DFT results

When Sc4PdNi2Zn (space group R-3m, No. 166) is calculated with r2SCAN, the V/N is 17 Å3/atom. When Ba2HfZrSn4O14 (space group C2, No. 5) is calculated with WC, the reciprocal of the direction-averaged inverse hole effective mass is 1.978 m₀. We ran rVV10 on a P atom occupying a C lattice site (next to 3 H) in H6NC2OCl (space group P21/m, No. 11) (1/8 substitution) and found that its net spin magnetisation per cell is 1 μB and its maximum local spin moment is 0.169 μB. We ran r2SCAN+SOC on the (010) surface of K2ZrF6 (space group C2/c) (11.4 Å film) and found that its ionization energy is 7.6 eV. We ran sX-LDA on the ordered Ge0.75Si0.25 (110) surface (space group P21/m, No. 11) (10.1 Å film with H-terminated surfaces) and found that its E_vac − E_CBM is 3.4 eV. We ran r2SCAN+SOC on Ge substituting for Ga (site 1 of 2) in Ga3AlN2P2 (space group Amm2) (1 in 18) and found that its energy of substitution is 1.2 eV. When a neutral W vacancy defect (next to 8 W) in TaW5Mo2 (space group I4/mmm, No. 139) (32-atom host supercell, chemical potentials taken from the elemental phases) is calculated with r2SCAN-L (remark: doubtful: it includes the strain energy of another functional's geometry), the formation energy E_f is 4.0 eV. When Au substituting for Cu (site 1 of 2) in LaCu6In6 (space group C2/m) (1 in 12) is calculated with PBEsol, the energy of substitution is -0.6 eV.